DFT results

Hf3Pt12Sn in P4/mmm, no. 123
functional: r2SCAN meta-GGA
ratio of absorption cross-section to particle volume for a small sphere suspended in water at wavelengths of 400 to 700 nm: 7.5 μm²/μm³
ratio of absorption cross-section to particle volume for a small sphere suspended in water at wavelengths of 700 to 1350 nm: 1.9 μm²/μm³